DFT results

* elementary step SiH3OC(CH3)(CHC(CH3)(O))(ads) → acac(ads) + SiH3(ads) on the Ni(111) surface, acac: acetylacetonate: harmonic transition-state theory on RPBE//rev-vdW-DF2 (remark: the path may rise further; it probably has a faster way to split; only an estimate, as no saddle converged) log10 of the reverse rate constant in s⁻¹ at 300 °C, per site at unit coverages 5.0, log10 of the reactive uptake coefficient per gas-surface collision at T = 300 °C -11.7
* rutile TiO2–ZrO2 with (101) superlattice ordering, 1 and 1 cation planes in turn, stress-free, space group Pc, the ideal rutile cell's axes: PBEsol on r2SCAN+rVV10 geometries (remark: not checked against measurements) ⟨Z*_aa⟩ of Ti 5.59 e, mean Born charge of titanium in the b direction 5.85 e, average c-axis Born charge of titanium 6.46 e, ⟨Z*_aa⟩ of Zr 5.54 e, mean Born charge of zirconium in the b direction 5.74 e, average c-axis Born charge of zirconium 7.05 e
* low-density amorphous InGaZnO4 (mass density 4.75 g/cm³) containing an O_i defect, at a site where it rests at charge 0 as a peroxide ion, with O bonded to Zn at 1.95 Å, In at 2.15 Å, and O bonded to Zn at 2.12 Å, In at 2.29 Å, In at 2.31 Å, Fermi level at the conduction band minimum, against ½O2: HISS (remark: a learned potential made the glass; not checked against measurements, and a related check on crystals missed; a single hole may be bound too weakly; one site in one model) defect formation energy E^f[X^q] for q = -1 -0.25 eV
* In-Ga-Zn oxide (amorphous, 1:1:2 metal atomic ratio), In atom (bonded to 5 O; 2.34 Å from the defect) at an O vacancy (charge +2; the missing O was bonded to 1 In, 1 Ga and 2 Zn; nearest metals Zn at 1.8 Å, In at 2.3 Å, Zn at 2.5 Å, Zn at 3.0 Å and Ga at 3.1 Å): r2SCAN (remark: such values missed their lab check, which had only other elements; a learned potential made the glass; includes a lasting rearrangement of the glass) indium-115 quadrupolar coupling C_Q 396 MHz, EFG asymmetry parameter η 0.26
* monoclinic zirconium dioxide (P21/c, No. 14), point defect Te_O, on the O site with 4 Zr neighbours at a mean 2.21 Å, net spin 0 μB at charge +6 and 1 μB at charge +5: DD-r2SCAN (remark: it has rearranged away from the named sites; one charge is never the lowest (negative U); an unsure charge correction; one vibration describes it poorly; such values missed their lab check) Huang–Rhys factor for lattice relaxation after the charge-state change +5 → +6, evaluated in charge state +6 29, effective phonon energy ħΩ in charge state +6, along the +6/+5 configuration coordinate 59 meV, Huang–Rhys factor for lattice relaxation after the charge-state change +6 → +5, evaluated in charge state +5 56, effective phonon energy ħΩ in charge state +5, along the +6/+5 configuration coordinate 37 meV, emission linewidth at 0 K for electron capture by the +6 charge state 0.43 eV
* clean strained Si(001)-(2×1), ε_∥ = −3.0%, reaction PH3(g) → PH2* + H* (dissociative adsorption) at the two atoms of one dimer (bare Si and bare Si), 2.22 nm² cell: transition-state theory on r2SCAN+rVV10 (remark: this method missed its lab check on barriers) lg(r/s⁻¹) per free surface site, gas → TS, 1 Torr, 800 °C 4.6, lg(r/s⁻¹) per free surface site, gas → TS, 1 Torr, 1000 °C 4.4, log₁₀ of the first-order rate constant for reaction from the adsorbed state, in s⁻¹, at 400 °C 7.3, log₁₀ of the first-order rate constant for reaction from the adsorbed state, in s⁻¹, at 600 °C 8.5, log₁₀ of the first-order rate constant for reaction from the adsorbed state, in s⁻¹, at 800 °C 9.3, log₁₀ of the first-order rate constant for reaction from the adsorbed state, in s⁻¹, at 1000 °C 9.8
* gas-phase reaction Li(OiPr) → Li(OH) + propene: PBE0-D3(BJ) (remark: not checked against measurements) one-step enthalpic barrier at 298 K 235.0 kJ mol⁻¹, entropy of activation at 298 K and 1 bar (one step) 1 J/(mol K)
* the gas-phase reaction Te(OtBu)2 → Te(OtBu) + OtBu: a collision-limit estimate on r2SCAN-D4//PBE0-D3(BJ) (remark: not checked against measurements) log10 of the upper-bound first-order rate constant (s⁻¹) in the high-pressure limit at 200 °C -4.6, log10 of the upper-bound first-order rate constant (s⁻¹) in the high-pressure limit at 300 °C -0.3, log10 of the upper-bound first-order rate constant (s⁻¹) in the high-pressure limit at 400 °C 2.8
* AlF adlayer on the Rh(211) surface, 1.07 nm² cell: RPBE//rev-vdW-DF2 (remark: not checked against measurements; lies above a mixture of thinner and denser layers in rev-vdW-DF2) E_ads per adsorbate at 3.7 nm⁻² (average, negative = bound) -3.33 eV, E_ads per adsorbate at 6.6 nm⁻² (average, negative = bound) -3.36 eV, E_ads per adsorbate at 7.5 nm⁻² (average, negative = bound) -3.29 eV, E_ads per adsorbate at 9.4 nm⁻² (average, negative = bound) -3.26 eV, E_ads per adsorbate at 12.2 nm⁻² (average, negative = bound) -3.10 eV, E_ads per adsorbate at 13.1 nm⁻² (average, negative = bound) -3.02 eV
* tetragonal Ni2 Ta1 (I4/mmm, No. 139), r2SCAN structure: PBEsol + Boltzmann transport with a constant mean free path (remark: the same calculation in r2SCAN missed its lab check; the lattice has imaginary phonons at 295 K in one or more functionals) ordinary Hall coefficient R_0 at 295 K in a weak field parallel to a (negative for electron-like carriers) 0.784 ×10⁻¹⁰ m³/C, 295 K low-field ordinary Hall coefficient (B along c, electrons negative, holes positive) 1.30 ×10⁻¹⁰ m³/C, 295 K ordinary Hall coeff. (low field, avg. over directions, − for electrons, + for holes) 0.957 ×10⁻¹⁰ m³/C
* gas-phase reaction YCp3(PH3) → YCp3 + PH3: a collision-limit estimate on ωB97M-V//PBE0-D3(BJ) (remark: not checked against measurements; at the collision or kT/h limit) log10 of the upper-bound first-order rate constant (s⁻¹) in the high-pressure limit at 300 °C 13.1
* In-Ga-Zn oxide (amorphous, 4:2:3 metal atomic ratio), Ga atom (bonded to 5 O; 3.41 Å from the defect) at interstitial H (charge -1; as a hydroxyl; nearest metals Zn at 2.7 Å, Ga at 2.7 Å, Zn at 2.7 Å, In at 2.8 Å and In at 3.0 Å): r2SCAN (remark: not checked against measurements; a learned potential made the glass; metals trap two of the electrons, and in HSE06 such forms are almost never as stable as charge +1; includes a lasting rearrangement of the glass; without the cell's charged background, about 0.2 eV higher per unit of positive charge; with the core hole its sign may differ) Ga 1s BE shift (initial state only) vs. mean Ga BE of the defect-free film 0.27 eV, Ga 1s BE shift (initial state only, same atom, defective minus pristine) 0.00 eV
* amorphous HfO2 with 6.7 OH per nm², reaction O-H* + SiMe2(tBu)(NMe2) → O-SiMe2(tBu)* + HNMe2 (SiMe2(tBu)(NMe2) = (tert-butyl)(dimethylamino)dimethylsilane), 1.19 nm² cell: r2SCAN+rVV10 (remark: this method missed its lab check on barriers; one patch of a glass that a learned potential made) activation barrier from the adsorbed state 1.30 eV, ΔE‡ relative to the separated reactants 0.11 eV
* NO adlayer on the Cu(111) surface, 0.9 nm² cell: rev-vdW-DF2 WF at 1.1 per nm² 5.22 eV, mean net charge per adsorbate from Bader analysis, coverage 1.1 per nm² -0.53 e, WF at 4.4 per nm² 5.55 eV, mean net charge per adsorbate from Bader analysis, coverage 4.4 per nm² -0.46 e, WF at 6.7 per nm² 5.81 eV, mean net charge per adsorbate from Bader analysis, coverage 6.7 per nm² -0.46 e
* V_O defect in the interface region of a-HfO2 on a-InGa3Zn2O8, 6.3 Å into the amorphous InGa3Zn2O8 from interface 2, total charge +1, reaction: H in the O vacancy → the vacancy + H on a nearby anion: HISS (remark: one path at one site in one model; not checked against measurements) barrier for the forward reaction 1.56 eV, reverse barrier 2.09 eV, energy of the final state relative to the initial state -0.53 eV
* amorphous In-Ga-Zn oxide (In:Ga:Zn = 1:1:4), O atom (bonded to 4 Zn; 2.61 Å from the defect) at interstitial H (charge -1; as H on metal; nearest metals Ga at 1.6 Å, Zn at 2.6 Å, Zn at 2.9 Å, Zn at 3.0 Å and Zn at 3.0 Å): r2SCAN (remark: not checked against measurements; a learned potential made the glass; usually not the lowest form at this charge; without the cell's charged background, about 0.2 eV higher per unit of positive charge; with the core hole its sign may differ) O 1s BE shift (initial state only) vs. mean O BE of the defect-free film -0.18 eV, O 1s BE shift (initial state only, same atom, defective minus pristine) -0.02 eV
* the gas-phase abstraction MoCl4 + SiH3 → MoCl3 + SiH3Cl: transition-state theory with Eckart tunneling on PBE0-D3(BJ)//ωB97X-D3(BJ) (remark: not checked against measurements; in ωB97M-V at 300 °C it's limited by collisions, so only an upper bound; overstated, as the saddle lies below the reactants) log10 k at 100 °C (high-pressure limit, k in cm³ molecule⁻¹ s⁻¹) -9.4, log10 k at 200 °C (high-pressure limit, k in cm³ molecule⁻¹ s⁻¹) -9.6, log10 k at 300 °C (high-pressure limit, k in cm³ molecule⁻¹ s⁻¹) -10.1, log10 k at 400 °C (high-pressure limit, k in cm³ molecule⁻¹ s⁻¹) -10.6
* gas-phase reaction Zr(OMe)4(thf) → Zr(OMe)4 + THF, thf: tetrahydrofuran: a collision-limit estimate on r2SCAN-D4//PBE0-D3(BJ) (remark: not checked against measurements) log10 of the upper-bound first-order rate constant (s⁻¹) in the high-pressure limit at 200 °C 12.7
* F in place of one Si atom 5.1 Å below the Si-terminated PtSi(011) surface, axes b < a < c: BEEF-vdW on rescaled rev-vdW-DF2 geometries (remark: the same calculation in rev-vdW-DF2 missed its lab check on pure metals) substitution energy of F for Si (F referenced to gas-phase HF minus ½ H2, Si to solid Si) 2.12 eV
* V_O defect in the interface region of a-HfO2 on a-In2O3, 6.5 Å into the amorphous In2O3 from interface 1, total charge 0, reaction: the O vacancy + H2 → 2 H on its cations: RPBE (remark: one path at one site in one model; more than one step, with one saddle converged; not checked against measurements) reverse barrier 0.58 eV
* reaction MoCp(CO)2(NO)* → Mo(cyclo[CCHCHCHCH])(CO)2(NO)* + H* on Mo(110) precovered with 1.1 (Cp) per nm², 1.75 nm² cell: harmonic transition-state theory on RPBE//rev-vdW-DF2 (remark: the barrier may be too high, as the path starts above the reactants' lowest state; may be too fast, as any rise to the separated fragments isn't counted) log10(reaction probability per collision from the gas) at 300 °C, site blocking by the layer ignored 0.0
* gas-phase dissociation WO2(NMe2) → WO2 + NMe2: PBE0-D3(BJ)//ωB97X-D3(BJ) (remark: not checked against measurements) BDE at 0 K 4.30 eV
* gaseous TeMe⁺, triplet, cation of: methyltellurium: B2GP-PLYP-D3(BJ)//ωB97X-D3(BJ) (remark: the singlet is spin-contaminated, so the true gap is probably about twice this) electronic energy difference (singlet minus triplet) 0.38 eV
* Ru2Al3 (I4/mmm), randomly placed Ru atoms on Al sites, 3.0 per 100 lattice sites, or 5% of the Al sites: PBEsol shortest Ru–Ru distance 2.43 Å, smallest separation between any ruthenium atom and its nearest aluminum neighbour 2.48 Å, shortest Al–Al distance 2.66 Å